Computed values

According to r²SCAN with HSE06 band edges, Zr substituting for Sc in Sr2Sc2(B2O5)(BO3)2 in No. 2 (at the chemical potential limit most favorable to the defect) (remark: further charges may be stable) has a formation energy with Fermi level in mid gap of -0.16 eV.

At the r²SCAN+rVV10 with HSE06 band edges level, a Se self-interstitial in chalcopyrite AgGaSe2 (at the chemical potential limit most favorable to the defect) shows a formation energy with Fermi level in mid gap of 1.57 eV.

At the r²SCAN with HSE06 band edges level, Li in an interstitial position in Mg2C in No. 225 (at the chemical potential limit most favorable to the defect) shows a formation energy with Fermi level in mid gap of 1.12 eV.

At the r²SCAN+rVV10 with HSE06 band edges level, N substituting for S in RhSF in No. 156 (at the chemical potential limit most favorable to the defect) shows a formation energy with Fermi level in mid gap of 2.17 eV.

At the r²SCAN with HSE06 band edges level, N substituting for O in K2Si2O5 in No. 9 (4a (0.18, 0.17, 0.32), allowed μi giving the lowest defect ΔHf) (remark: further charges may be stable) shows a formation energy with Fermi level in mid gap of 1.54 eV.

According to r²SCAN with HSE06 band edges, Cl on Si's site in diamond cubic Si in Fd-3m (in the growth that favours it most) has a formation energy with Fermi level in mid gap of 4.20 eV.

At the r²SCAN with HSE06 band edges level, O substituting for F in CaF2 in No. 225 (at the chemical potential limit most favorable to the defect) shows a formation energy with Fermi level in mid gap of 1.10 eV.

According to r²SCAN with HSE06 band edges, H in an interstitial position in Zn3BeS4 in No. 121 (at the chemical potential limit most favorable to the defect) has a formation energy with Fermi level in mid gap of 2.42 eV.